First-principles data

FeCo2B in Pnma, (010) surface, ending in FeB over Co and, on the other side, ending in Co over Co / r2SCAN meta-GGA / average surface energy: 2.80 J/m2 / average tensile surface stress (τ11 + τ22)/2: 2.0 N/m
TaCa₃O₆ (101̄1) surface in R3̄, #148, outermost layer CaO₂, subsurface Ta and, on the other side, outermost layer O, subsurface Ca / r2SCAN meta-GGA / average surface energy: 0.81 J/m2 / average tensile surface stress (τ11 + τ22)/2: 0.0 N/m